DFT results

We ran LAK on r2SCAN geometries on a Zn atom (bonded to 5 O; 3.74 Å from the defect) at an O vacancy holding two H (charge +2; as one H on metal and a hydroxyl; the missing O was bonded to 1 In, 1 Ga and 2 Zn; nearest metals Ga at 1.9 Å, Zn at 2.0 Å, Zn at 2.2 Å, In at 3.1 Å and Ga at 3.5 Å) in amorphous indium gallium zinc oxide with an atomic ratio of In:Ga:Zn = 1:3:6 (remark: such values missed their lab check; a learned potential made the glass) and found that its C_Q(⁶⁷Zn) is 19.4 MHz.

When a Zn atom (bonded to 4 O; 3.13 Å from the defect) at an O vacancy (charge 0; the missing O was bonded to 2 In and 2 Zn; nearest metals In at 1.7 Å, Zn at 2.3 Å, In at 2.5 Å, Zn at 2.6 Å and Zn at 3.1 Å) in amorphous InZnO_x (In/Zn = 1/3) is calculated with HSE06 on r2SCAN geometries (remark: such values missed their lab check; a learned potential made the glass; it may ionize in a larger cell; includes a lasting rearrangement of the glass), the C_Q(⁶⁷Zn) is 23.2 MHz.

We ran HSE06 on r2SCAN geometries on a Zn atom (bonded to 4 O; 2.50 Å from the defect) at an O vacancy holding one H (charge +1; as H on metal; the missing O was bonded to 2 Ga and 1 Zn; nearest metals Ga at 1.8 Å, Zn at 1.9 Å, Zn at 2.5 Å, Ga at 3.2 Å and Zn at 3.6 Å) in amorphous Ga-Zn oxide (Ga:Zn = 1:2) (remark: such values missed their lab check; a learned potential made the glass; includes a lasting rearrangement of the glass) and found that its C_Q(⁶⁷Zn) is 21.3 MHz.

When a Zn atom (bonded to 4 O; 3.78 Å from the defect) at an O vacancy holding one H (charge -1; as H on metal; the missing O was bonded to 2 In and 1 Ga; nearest metals Ga at 1.5 Å, In at 1.8 Å, In at 2.3 Å, Zn at 3.1 Å and Zn at 3.2 Å) in non-crystalline InGaZnO4 formed by cooling at 3 kelvin per picosecond is calculated with r²SCAN (remark: such values missed their lab check; a learned potential made the glass; it may ionize in a larger cell; metals trap two of the electrons, and in HSE06 such forms are almost never as stable as charge +1), the C_Q(⁶⁷Zn) is -11.6 MHz and the electric field gradient asymmetry parameter is 0.55.

When a Zn atom (bonded to 5 O; 2.34 Å from the defect) at interstitial H (charge -1; as a hydroxyl; nearest metals Zn at 2.3 Å, Zn at 2.3 Å, Zn at 2.6 Å, Zn at 2.7 Å and Zn at 2.9 Å) in amorphous InZnO_x (In/Zn = 1/5) is calculated with HSE06 on r2SCAN geometries (remark: such values missed their lab check; a learned potential made the glass; it may ionize in a larger cell; metals trap two of the electrons, and in HSE06 such forms are almost never as stable as charge +1), the C_Q(⁶⁷Zn) is 19.2 MHz.

When a Zn atom (bonded to 4 O; 3.77 Å from the defect) at interstitial H (charge -1; as H on metal; nearest metals In at 1.7 Å, In at 2.0 Å, Ga at 2.6 Å, Ga at 2.7 Å and Ga at 3.5 Å) in amorphous indium gallium zinc oxide with an atomic ratio of In:Ga:Zn = 3:2:1 is calculated with r²SCAN (remark: such values missed their lab check; a learned potential made the glass; usually not the lowest form at this charge), the C_Q(⁶⁷Zn) is 23.7 MHz and the electric field gradient asymmetry parameter is 0.58.

We ran LAK on r2SCAN geometries on a Zn atom (bonded to 4 O; to 5 O without the defect; 3.49 Å from the defect) at interstitial H (charge -1; as H on metal; nearest metals In at 1.8 Å, In at 2.5 Å, In at 2.9 Å, Zn at 3.3 Å and Zn at 3.5 Å) in amorphous indium gallium zinc oxide with an atomic ratio of In:Ga:Zn = 4:1:1 (remark: such values missed their lab check; a learned potential made the glass; usually not the lowest form at this charge; includes a lasting rearrangement of the glass) and found that its C_Q(⁶⁷Zn) is -21.8 MHz.

We ran LAK on r2SCAN geometries on a Zn atom (bonded to 4 O at 1.93 to 2.08 Å) in amorphous GaZnO_x (Ga/Zn = 1/5) (quenched sample no. 2, free of defects) (remark: such values missed their lab check; a learned potential made the glass) and found that its C_Q(⁶⁷Zn) is 18.7 MHz.

When a Zn atom (bonded to 5 O at 1.99 to 2.39 Å) in amorphous indium gallium zinc oxide with an atomic ratio of In:Ga:Zn = 3:1:2 (quenched sample no. 5, free of defects) is calculated with r2SCAN with semicore states (remark: such values missed their lab check; a learned potential made the glass; the sign means little, as η is near 1), the C_Q(⁶⁷Zn) is 18.5 MHz.

When a Zn atom (bonded to 4 O; 3.08 Å from the defect) at interstitial H (charge -1; as H on metal; nearest metals In at 1.7 Å, Ga at 2.6 Å, Zn at 2.7 Å, Ga at 2.8 Å and Zn at 3.1 Å) in amorphous In-Ga-Zn oxide (In:Ga:Zn = 2:1:3) is calculated with r²SCAN (remark: such values missed their lab check; a learned potential made the glass; usually not the lowest form at this charge; includes a lasting rearrangement of the glass), the C_Q(⁶⁷Zn) is 28.9 MHz and the electric field gradient asymmetry parameter is 0.13.

When a Zn atom (bonded to 5 O; 3.71 Å from the defect) at an O vacancy holding one H (charge -1; as H on metal; the missing O was bonded to 2 Ga and 1 Zn; nearest metals Ga at 1.8 Å, Zn at 1.9 Å, Ga at 2.7 Å, Ga at 3.1 Å and Ga at 3.4 Å) in amorphous In-Ga-Zn oxide (In:Ga:Zn = 1:1:4) is calculated with r²SCAN (remark: such values missed their lab check; a learned potential made the glass; it may ionize in a larger cell; metals trap two of the electrons, and in HSE06 such forms are almost never as stable as charge +1; the sign means little, as η is near 1), the C_Q(⁶⁷Zn) is -28.3 MHz and the electric field gradient asymmetry parameter is 0.90.

We ran LAK on r2SCAN geometries on a Zn atom (bonded to 4 O; 3.95 Å from the defect) at interstitial H (charge -1; as H on metal; nearest metals Ga at 1.6 Å, Zn at 2.1 Å, Zn at 3.0 Å, In at 3.2 Å and Zn at 3.3 Å) in amorphous In-Ga-Zn oxide (In:Ga:Zn = 1:1:2) (remark: such values missed their lab check; a learned potential made the glass; usually not the lowest form at this charge; includes a lasting rearrangement of the glass) and found that its C_Q(⁶⁷Zn) is -23.9 MHz.

When a Zn atom (bonded to 4 O at 1.89 to 2.20 Å) in amorphous In-Ga-Zn oxide (In:Ga:Zn = 2:1:1) (defect-free, quenched sample 4) is calculated with r2SCAN with semicore states (remark: such values missed their lab check; a learned potential made the glass), the C_Q(⁶⁷Zn) is 28.8 MHz.

We ran r²SCAN on a Zn atom (bonded to 4 O at 1.91 to 2.42 Å) in amorphous indium gallium zinc oxide with an atomic ratio of In:Ga:Zn = 1:3:2 (quenched sample no. 5, free of defects) (remark: such values missed their lab check; a learned potential made the glass) and found that its C_Q(⁶⁷Zn) is 38.0 MHz and its electric field gradient asymmetry parameter is 0.38.

When a Zn atom (neighbours O at 1.81, 1.86 and 1.98 Å; nearest metal Zn at 2.86 Å; 2.28 Å from the defect) at an O vacancy (charge +2; the missing O was bonded to 1 In and 3 Zn; nearest metals Zn at 2.0 Å, Zn at 2.0 Å, Zn at 2.3 Å, In at 2.7 Å and In at 3.3 Å) in amorphous InZnO_x (In/Zn = 2/1) is calculated with LAK on r2SCAN geometries (remark: such values missed their lab check; a learned potential made the glass), the C_Q(⁶⁷Zn) is 51.2 MHz and the electric field gradient asymmetry parameter is 0.74.

When a Zn atom (bonded to 4 O at 1.90 to 2.00 Å) in amorphous indium gallium zinc oxide with an atomic ratio of In:Ga:Zn = 1:2:1 (quenched sample no. 3, free of defects) is calculated with LAK on r2SCAN geometries (remark: such values missed their lab check; a learned potential made the glass), the C_Q(⁶⁷Zn) is 17.4 MHz.

We ran LAK on r2SCAN geometries on a Zn atom (bonded to 4 O; 3.83 Å from the defect) at an O vacancy (charge +2; the missing O was bonded to 1 In, 1 Ga and 1 Zn; nearest metals Zn at 2.2 Å, In at 2.2 Å, Ga at 2.3 Å, Zn at 3.3 Å and In at 3.4 Å) in amorphous indium gallium zinc oxide with an atomic ratio of In:Ga:Zn = 4:2:3 (remark: such values missed their lab check; a learned potential made the glass) and found that its C_Q(⁶⁷Zn) is -18.2 MHz.

When a Zn atom (bonded to 4 O at 1.95 to 2.03 Å) in amorphous InZnO_x (In/Zn = 1/1) (quenched sample no. 1, free of defects) is calculated with HSE06 on r2SCAN geometries (remark: such values missed their lab check; a learned potential made the glass), the C_Q(⁶⁷Zn) is -11.0 MHz.

When a Zn atom (neighbours O at 1.93, 1.96, 2.00 and 2.09 Å; nearest metal In at 2.90 Å; 2.22 Å from the defect) at an O vacancy (charge +2; the missing O was bonded to 2 In and 2 Zn; nearest metals Zn at 2.2 Å, Zn at 2.7 Å, In at 2.9 Å, Ga at 3.1 Å and Ga at 3.1 Å) in amorphous indium gallium zinc oxide with an atomic ratio of In:Ga:Zn = 3:1:1 is calculated with r²SCAN (remark: such values missed their lab check; a learned potential made the glass), the C_Q(⁶⁷Zn) is 51.6 MHz and the electric field gradient asymmetry parameter is 0.26.

When a Zn atom (bonded to 5 O; 2.40 Å from the defect) at an O vacancy holding one H (charge -1; as H on metal; the missing O was bonded to 3 Ga; nearest metals Ga at 1.8 Å, Ga at 2.0 Å, Ga at 2.3 Å, In at 2.8 Å and Ga at 2.9 Å) in amorphous indium gallium zinc oxide with an atomic ratio of In:Ga:Zn = 1:4:1 is calculated with r²SCAN (remark: such values missed their lab check; a learned potential made the glass; metals trap two of the electrons, and in HSE06 such forms are almost never as stable as charge +1; includes a lasting rearrangement of the glass), the C_Q(⁶⁷Zn) is 14.3 MHz and the electric field gradient asymmetry parameter is 0.47.

When a Zn atom (neighbours O at 1.93, 2.02 and 2.06 Å; H at 1.64 Å; nearest metal Zn at 2.74 Å; 1.64 Å from the defect) at an O vacancy holding one H (charge +1; as H on metal; the missing O was bonded to 2 In and 2 Zn; nearest metals Zn at 1.7 Å, In at 2.5 Å, In at 2.7 Å, Zn at 2.8 Å and Ga at 3.1 Å) in amorphous In-Ga-Zn oxide (In:Ga:Zn = 5:1:3) is calculated with LAK on r2SCAN geometries (remark: such values missed their lab check; a learned potential made the glass; includes a lasting rearrangement of the glass; the sign means little, as η is near 1), the C_Q(⁶⁷Zn) is 24.4 MHz and the electric field gradient asymmetry parameter is 0.88.

We ran r2SCAN with semicore states on a Zn atom (bonded to 4 O at 1.90 to 2.33 Å) in amorphous indium gallium zinc oxide with an atomic ratio of In:Ga:Zn = 2:1:2 (quenched sample no. 4, free of defects) (remark: such values missed their lab check; a learned potential made the glass) and found that its C_Q(⁶⁷Zn) is 31.4 MHz.